Simulation summary

According to ωB97X-D3(BJ), gaseous Ru(cod)(CO)3⁺ (doublet, cation of: tricarbonyl(1,5-cyclooctadiene)ruthenium) has a Hirshfeld spin pop. per CO ligand (max) of 0.07.
At the harmonic transition-state theory on optB88-vdW//rev-vdW-DF2 level, the decomposition of surface-bound CH$_{2}$C(O)CHC(CH$_{2}$)O to surface-bound CH$_{2}$C(O)CHC(CH)O and hydrogen adatom on Mo(111) (remark: the same calculation in rev-vdW-DF2 missed its lab check on barriers) shows a log10 of the forward rate constant in s⁻¹ at 200 °C of 3.8, a log10 of the forward rate constant in s⁻¹ at 300 °C of 5.4, a log10 of the forward rate constant in s⁻¹ at 400 °C of 6.5 and a lg(k$_{rev}$/s⁻¹) at 300 °C, site-normalised, unit coverages of 4.5.
According to DD-r2SCAN, a gallium dopant on a hafnium site in HfZrO$_{4}$ [Pc] (atomically ordered alloy, global-minimum geometry for each charge state q) (remark: not checked against measurements) has a P$_{min}$ (q = -1, E$_{F}$ at VBM), lowest principal value of the elastic dipole tensor P$_{ij}$ (P > 0 for expansion) of -3.6 eV, a P$_{2}$ (principal elastic dipole components ordered P$_{1}$ ≤ P$_{2}$ ≤ P$_{3}$, positive = expansive), q = -1, E$_{F}$ = E$_{VBM}$ of -2.5 eV and a P$_{max}$(q = -1, E$_{F}$ = E$_{VBM}$), largest eigenvalue of the elastic dipole tensor (positive = expansion) of 4.2 eV.
According to PW6B95-D3(BJ)//ωB97X-D3(BJ), the reactant complex of the gas-phase reaction HfCpCl3 + Si(OSiH3)3 → HfCpCl2 + SiCl(OSiH3)3 (doublet; second reactant: a molecular model of an E′ centre, which is a threefold Si with an unpaired electron; surface modeled: silica) (remark: not checked against measurements; strong spin-orbit coupling is left out) has a relative enthalpy at 298 K (vs. separated reactants) of -72.4 kJ mol⁻¹.
According to HSE06 on r2SCAN geometries, a Zn atom (bonded to 5 O; 3.55 Å from the defect) at an O vacancy holding one H (charge +1; as H on metal; the missing O was bonded to 2 In and 1 Zn; nearest metals In at 2.0 Å, In at 2.1 Å, Zn at 2.2 Å, Zn at 3.1 Å and Ga at 3.2 Å) in amorphous InGaZnO4 of low density (5.24 g/cm³) (remark: such values missed their lab check; a learned potential made the glass) has a QCC C_Q for Zn-67 of -29.5 MHz.
According to DFT-r2SCAN, O-deficient site (V_O) with 2 F added, close to the a-SiO$_{2}$/a-InGaZnO$_{4}$ interface (3.3 Å from interface 1 on the amorphous InGaZnO$_{4}$ side) (remark: one site in one model; includes a wider rearrangement of the stack; a lower structure may be missing; not checked against measurements) has an E$_{B}$ (bound if positive) relative to 2 separate interstitial F atoms at 5.1 Å in a-InGaZnO$_{4}$, for E$_{F}$ = E$_{VBM}$(a-InGaZnO$_{4}$) of -0.23 eV, a binding energy relative to 2 separated F interstitials 5.1 Å deep in amorphous InGaZnO$_{4}$ (positive for binding), with the Fermi level at the a-InGaZnO$_{4}$ midgap of 1.83 eV and a dissociation energy into 2 separate interstitial F atoms 5.1 Å into amorphous InGaZnO$_{4}$ (positive if bound), Fermi level at the conduction band minimum of amorphous InGaZnO$_{4}$ of 1.83 eV.
At the transition-state theory with Eckart tunneling on ωB97M-V//ωB97X-D3(BJ) level, the gas-phase silylation Pt(CH3)2(cod) + Si2H6 → Pt(SiH3)(CH3)(cod) + SiH3CH3 (cod: 1,5-cyclooctadiene) (remark: not checked against measurements) shows a log10 of the high-pressure-limit rate constant (cm³ molecule⁻¹ s⁻¹) at 100 °C of -25.9, a log10 of the high-pressure-limit rate constant (cm³ molecule⁻¹ s⁻¹) at 200 °C of -23.8, a log10 of the high-pressure-limit rate constant (cm³ molecule⁻¹ s⁻¹) at 300 °C of -22.3 and a log10 of the high-pressure-limit rate constant (cm³ molecule⁻¹ s⁻¹) at 400 °C of -21.3.
At the ωB97M-V//ωB97X-D3(BJ) level, ion-pair production in the gas phase (e + IrCl(CO)$_{2}$ → Ir(CO)$_{2}$⁺ + Cl⁻ + e) (remark: not checked against measurements; a ground state's spin is unsure) shows a thermochemical onset at 0 K of 8.68 eV.
According to r2SCAN+rVV10//rev-vdW-DF2, SiCl$_{2}$F(ads) → SiCl$_{2}$(ads) + F(ads) on NiSi(010) (Ni/Si termination, b < a < c) (remark: not checked against measurements) has a ΔE$_{rxn}$ (species adsorbed separately) of -0.76 eV.
At the optB88-vdW//r2SCAN+rVV10 level, the reaction O-H* + Ru(cymene)(chd) → O-Ru(cymene)(chd·H)* (Ru(cymene)(chd) = (1,3-cyclohexadiene)(p-cymene)ruthenium) on OH-terminated amorphous TiO$_{2}$ (4.1 OH nm⁻²) (A = 1.46 nm² per cell) (remark: not checked against measurements; one patch of a glass that a learned potential made) shows a reaction energy from the separated reactants to the adsorbed products of -2.06 eV.
According to r2SCAN-D4//ωB97X-D3(BJ), the gas-phase dissociation Zr(SiMe3)Cl3 → ZrCl3 + SiMe3 (remark: not checked against measurements) has a bond dissociation energy at 0 K of 2.26 eV.
At the PBE0-D3(BJ) on r2SCAN+rVV10 geometries level, the reaction Si-Si + H2O → Si-OH + H-Si of one molecule with one Si-Si bond in amorphous SiO_x network with stoichiometry x = 1.5 (represented by Si$_{44}$O$_{66}$) (lowest obtained in a survey of bonds of the same type) (remark: the same calculation in r2SCAN+rVV10 missed its lab check on reaction energies; the glass is a bond-switching model) shows a ΔE$_{rxn}$ (vs. free molecule + empty glass, negative = favourable) of -1.29 eV.